First-principles data

ωB97M-V//ωB97X-D3(BJ) gives the gas-phase reaction SiCl3(CH2CH2CH3) + SiF(OH)(OSiH3)2 → SiCl2(CH2CH2CH3)(OSiF(OSiH3)2) + HCl (second reactant: a molecular model of a silanol beside a fluoride; surface modeled: silica) (remark: not checked against measurements; part of the path wasn't followed, so the barrier may be higher) an activation enthalpy at 298 K (from separated reactants, singlet path) of 54.3 kJ/mol.
DFT-HSE06 gives wurtzite Al0.67Sc0.33N doped with Ge (18.8% of cation sites), charge-compensated by cation vacancies (6.25% of cation sites) (unstressed, disorder represented by a single Al20Sc16Ge9N48 quasirandom cell) (remark: not checked against measurements) a lattice constant a of 3.299 Å and a lattice constant c of 4.937 Å.
ωB97X-D3(BJ) predicts that gaseous GaF3(NCMe) (name: (acetonitrile)trifluorogallium) has a Ga-F distance (center to ligand) of 1.756 Å, a Ga-N distance of 2.057 Å, a F-Ga-F angle of 117 degrees, a smallest F-Ga-N angle of 100 degrees and a largest F-Ga-N angle of 101 degrees.
detailed balance with unit sticking on optB88-vdW//rev-vdW-DF2 predicts that C2H4 adsorbed on Si-terminated ZrSi2(021) (axes c < a < b) (remark: the same calculation in rev-vdW-DF2 missed its lab check on binding energies) has a log10 of the desorption rate constant in s⁻¹ (200 °C) of 4.9, a log10 of the desorption rate constant in s⁻¹ (300 °C) of 7.0 and a log10 of the desorption rate constant in s⁻¹ (400 °C) of 8.4.
RPBE-D3//r²SCAN+rVV10 gives SiH2(NHtBu)2 adsorbed on bare rutile SnO2(110) (coverage 0.58 per nm², reacted: split into SiC8H21N2 (on O) and H (on O), 1 Si-H and 1 N-H bonds opened and 1 N-H bond formed) (remark: not checked against measurements; electrons probably enter the slab's conduction band, so it's sensitive to the cell and method; depends on the slab's thickness; other products may be lower) a reactive adsorption energy from the gas (negative if exothermic) of -4.26 eV.
HSE06 on r²SCAN+rVV10 geometries gives In-substituted AlN in the layered hexagonal phase, kept flat, with In at 16.7% cation-site occupancy (ε_xx = ε_yy = +1% referred to the wurtzite phase's (0001) plane, one SQS realization, Al40In8N48) (remark: not checked against measurements) an energy relative to the wurtzite film of 432.5 meV per formula unit.
r²SCAN ΔSCF on HSE06 geometries predicts that an O atom (bonded to 2 Hf at 2.11 to 2.27 Å and 2 Zr at 2.15 to 2.22 Å; 2.5 Å from the defect's centre; 5.0 Å into the orthorhombic Hf0.5Zr0.5O2 from the interface) at an O vacancy (charge 0; 5.7 Å into the orthorhombic Hf0.5Zr0.5O2 from the interface) in a stack of o-Hf0.5Zr0.5O2(100)/a-SiO2 heterostructure (remark: atoms' shifts narrowly missed their lab check; one small model of the interface; the alloy is an ordered stand-in) has a core-level O 1s binding-energy shift (relative to the mean line inside the orthorhombic Hf0.5Zr0.5O2 without the defect) of 0.12 eV.
optB88-vdW//r²SCAN+rVV10 predicts that the reaction Mo(NtBu)2(NMe2)2 → Mo(NtBu)2(NMe2)* + NMe2* (Mo(NtBu)2(NMe2)2 = bis(tert-butylimido)bis(dimethylamido)molybdenum) at a full inhibitor layer of aniline (bound by aniline → C6H6N* + ½ H2; 2.0 per nm²) on bare W(110) (1.48 nm² cell) (remark: not checked against measurements; an unconfirmed saddle) has a transition-state energy (relative to the separated reactants) of 0.09 eV, an activation barrier (from the adsorbed state) of 1.36 eV and a shift of the transition-state energy by the inhibitor (inhibited less uninhibited surface, each at its best site) of 4.88 eV.
ωB97M-V//ωB97X-D3(BJ) gives the gas-phase dissociation CH2F → CH2 + F (remark: not checked against measurements) a bond dissociation energy at 0 K of 5.17 eV.
DD-RSH-CAM gives interstitial Ni in tetragonal BaTiO3 [P4mm] (remark: the perfect host is probably unstable at 0 K; a lower state may be missing; this method missed its lab check on levels) an emission width at 300 K (electron capture at charge +3) of 0.65 eV.
CCSD(T)//ωB97X-D3(BJ) predicts that the gas-phase dissociation Te(SiMe3)F → Te(SiMe3) + F (remark: not checked against measurements) has a bond dissociation energy at 0 K of 3.44 eV.
transition-state theory on r²SCAN+rVV10 predicts that the reaction Ru(EtCp)2 → C14H17Ru* + H* (by C-H scission; Ru(EtCp)2 = bis(ethylcyclopentadienyl)ruthenium) at a full inhibitor layer of pyridine (bound by pyridine → pyridine*; 2.5 per nm²) on clean (0001) facet of Ru (1.57 nm² supercell, gas pressure 10 Pa) (remark: not checked against measurements; other bonds change too; the inhibitors move aside, over an unknown barrier; with estimated vibrations) has a Arrhenius activation energy of the reaction from the adsorbed state (250 °C) of 0.71 eV, a log10 of the prefactor of the reaction from the adsorbed state in s⁻¹ (250 °C) of 12.8, a log10 of the rate constant of the reaction from the adsorbed state in s⁻¹ (250 °C) of 6.0, a log10 of the reverse rate constant in s⁻¹ (250 °C) of 6.1 and a log10 of the reaction probability per collision (250 °C) of -4.4.